{"formula": "bare Mo(110)", "case": "band of the skeletal bend at CH bonded to two C and two Mo (the lower in wavenumber of 2 such; 2 modes per cell) at the reacting site before the step C5H5* → C5H4* + H* (earlier: Cp is adsorbed alone), 1.1 nm² cell", "xc": "GGA-PBEsol", "remark": "such values missed their lab check in r2SCAN+rVV10", "ω_harm (intensity-weighted mean) [1/cm]": 552}
{"formula": "clean monoclinic ZrO2(-111) surface", "case": "band of the Mo-O stretch of O bonded to Mo and two Zr (one mode per cell) at the reacting site after the step MoO2Cl2 → MoO2Cl* + Cl*, supercell cross-section 1.3 nm²", "xc": "GGA-PBEsol", "remark": "such values missed their lab check in r2SCAN+rVV10; the product may have lower forms", "wave number (harmonic) [1/cm]": 712}
{"formula": "bare Ir(111)", "case": "band of the rock of CH3 bonded to Si (mixed with the antisymmetric Si-C stretch of CH3 bonded to Si; the 2nd highest in wavenumber of 3 such; 2 modes per cell) at the reacting site before the step Cl* + SiMe3* → SiMe3Cl (earlier: SiMe3Cl dissociates at its bond to Cl), 1.0 nm² cell", "xc": "r²SCAN+rVV10", "remark": "such values missed their lab check in r2SCAN+rVV10", "ω_harm (intensity-weighted mean) [1/cm]": 728}
{"formula": "bare Si(001)-2×1", "case": "band of the rock of SiH2 bonded to Cl and Ge (one mode per cell) at the reacting site after the step SiH3Cl(g) → SiH2Cl* + H* (at neighbouring atoms of two dimers in one row (bare Si and bare Ge)), supercell cross-section 2.4 nm²", "xc": "r²SCAN+rVV10", "remark": "the product may have lower forms", "wave number (harmonic) [1/cm]": 476, "harmonic wavenumber after deuteration (H → D) [1/cm]": 366}
{"formula": "amorphous HfO2 slab bearing 6.7 OH per square nanometer of surface", "case": "band of the symmetric Mo-O stretch of O bonded to Hf and Mo (mixed with the bend of OH bonded to two Hf; 2 modes per cell) at the reacting site after the step O-H* + MoO2Cl2 → O-MoO2Cl* + HCl, supercell cross-section 1.2 nm²", "xc": "rev-vdW-DF2", "remark": "such values missed their lab check in r2SCAN+rVV10; one small patch, and a learned potential made the glass; the product may have lower forms", "ω_harm (intensity-weighted mean) [1/cm]": 853}
{"formula": "amorphous InGaZnO4 slab bearing 6.9 OH per square nanometer of surface", "case": "band of the C-C stretch of CH3 bonded to C (mixed with the rock of CH3 bonded to C; antisymmetric N-C stretch of CH2 bonded to C and N; the higher in wavenumber of 2 such; one mode per cell) at the reacting site before the step O-SiH2(NEt2)* + H2O → O-SiH2(OH)* + HNEt2 (earlier: SiH2(NEt2)2 binds at O-H and loses NEt2 as HNEt2), supercell cross-section 1.2 nm²", "xc": "rev-vdW-DF2", "remark": "such values missed their lab check in r2SCAN+rVV10; one small patch, and a learned potential made the glass", "wave number (harmonic) [1/cm]": 1045}
{"formula": "bare Ge(001)-2×1", "case": "band of the Ge-Si stretch of SiH bonded to two Cl and Ge (one mode per cell) at the reacting site after the step SiH2Cl2(g) → SiHCl2* + H* (at the two atoms of one dimer (bare Ge and bare Ge)), supercell cross-section 2.6 nm²", "xc": "r²SCAN+rVV10", "remark": "the product may have lower forms", "wave number (harmonic) [1/cm]": 354, "harmonic wavenumber after deuteration (H → D) [1/cm]": 341}
{"formula": "cubic MgO (magnesia)", "sg": "Fm-3m", "case": "pair made of a N-for-O substitution and a Ti-for-Mg substitution (N_O–Ti_Mg), charge +1, C4v symmetry, local vibrational mode: the only one, mainly a stretch of Ti-N", "xc": "RPBE at r²SCAN's lattice", "remark": "its lab check passed, but had no case like this", "wave number within the harmonic approximation [1/cm]": 812}
{"formula": "bare (110)-oriented Cu", "case": "band of the Mo-O stretch of O bonded to two Cu and Mo (one mode per cell) at the reacting site after the step MoO2Cl2 → MoO2Cl* + Cl*, supercell cross-section 1.1 nm²", "xc": "GGA-PBEsol", "remark": "such values missed their lab check in r2SCAN+rVV10; the product may have lower forms", "wave number (harmonic) [1/cm]": 732}
{"formula": "hexagonal gallium(III) nitride", "case": "pair made of a B-for-Ga substitution and a Mg-for-Ga substitution (B_Ga–Mg_Ga), charge 0, C1 symmetry, local vibrational mode: the highest of 9, mainly a stretch of N-B", "xc": "HSE06 at r²SCAN's lattice", "wave number within the harmonic approximation [1/cm]": 1025}
{"formula": "bare (111)-oriented Al", "case": "band of the antisymmetric Ru-C stretch of CH bonded to two C and Ru (mixed with the skeletal bend at CH bonded to two C and Ru; 2 modes per cell) at the reacting site after the step RuCp2 → Ru(C5H5)* + C5H5*, supercell cross-section 1.1 nm²", "xc": "r²SCAN+rVV10", "remark": "such values missed their lab check in r2SCAN+rVV10; the product may have lower forms", "ω_harm (intensity-weighted mean) [1/cm]": 334, "harmonic wavenumber after deuteration (H → D) [1/cm]": 314}
{"formula": "α-cristobalite SiO2(101) surface with 4.9 single silanol groups per nm²", "case": "band of the Si-O stretch of OH bonded to Si (mixed with the bend of OH bonded to Hf and Si; bend of OH bonded to Si; the higher in wavenumber of 2 such; one mode per cell) at the reacting site after the step Hf-O-H* + SiH3(NiPr2) → Hf-O-SiH3* + HNiPr2 (earlier: HfCl4 binds at O-H and loses Cl as HCl, then H2O replaces the grafted group's Cl with OH, releasing HCl (three times)), supercell cross-section 1.6 nm²", "xc": "r²SCAN+rVV10", "remark": "such values missed their lab check in r2SCAN+rVV10; the product may have lower forms", "wave number (harmonic) [1/cm]": 993}
{"formula": "zinc-blende InP", "sg": "F-43m", "case": "Mg on In's site next to P on In's site, charge -1, C1 symmetry, local vibrational mode: the highest of 14 found about its light atoms", "xc": "r²SCAN", "remark": "further local modes may be missing", "wave number within the harmonic approximation [1/cm]": 413, "harmonic wavenumber for a supercell of 64 lattice sites with single-k-point sampling [1/cm]": 415}
{"formula": "β-Si3N4(0001) with 6.0 NH2 and 6.0 NH per nm²", "case": "band of the antisymmetric Si-N stretch of N bonded to Hf and two Si (one mode per cell) at the reacting site after the step N-H* + N-Hf(NH2)3* → (N)2Hf(NH2)2* + NH3 (earlier: HfCl4 binds at N-H and loses Cl as HCl, then NH3 replaces the grafted group's Cl with NH2, releasing HCl (three times)), 1.5 nm² cell", "xc": "rev-vdW-DF2", "remark": "such values missed their lab check in r2SCAN+rVV10; the product may have lower forms", "wave number (harmonic) [1/cm]": 1095}
{"formula": "clean Si0.5Ge0.5(001)-2×1", "case": "band of the torsion of BH2 bonded to Si (one mode per cell) at the reacting site after the step BH3(g) → BH2* + H* (at the two atoms of one dimer (bare Si and bare Si)), supercell cross-section 2.5 nm²", "xc": "r²SCAN+rVV10", "remark": "the product may have lower forms", "wave number (harmonic) [1/cm]": 482, "harmonic wavenumber after deuteration (H → D) [1/cm]": 368}
{"formula": "hydroxylated (0001) surface of α-Al2O3 at a bridging OH coverage of 15.3 nm⁻²", "case": "band of the C-C stretch of CH3 bonded to C (mixed with the C-C stretch of C bonded to three C and Ru; skeletal bend at Ru bonded to six C and O; the lower in wavenumber of 2 such; one mode per cell) at the reacting site after the step Ru(dmbd)(CO)3 → Ru(dmbd)(CO)2* + CO (dmbd = 2,3-dimethylbutadiene), supercell cross-section 1.4 nm²", "xc": "GGA-PBEsol", "remark": "such values missed their lab check in r2SCAN+rVV10; the product may have lower forms", "wave number (harmonic) [1/cm]": 725}